Computed values

Compound & Space group & System & Theory & Isotropic ¹¹B hyperfine coupling constant [MHz] & ¹¹B anisotropic hyperfine constant b (A∥ = a + 2b) [MHz] & Boron-11 quadrupole coupling constant (QCC) [MHz] & Spin density integrated over the atom's Voronoi cell [electrons] \\
\hline
BN & F-43m & Zn on B's site, charge +1, spin 1, about C3v symmetry, nucleus: B with 4 N at 1.56 to 1.57 Å, 2.8 Å from the atom with the most spin, mean of 3 alike & PBEsol on HSE06 geometries & -1.38 & 0.19 & -0.07 & -0.001 \\